First-principles data

compound  space group  method  minimum first-shell distance around Sc [Å]  distance from scandium to the furthest atom in its first coordination sphere [Å]
Al1 N6 Sc5  #12  PBE  2.202  2.303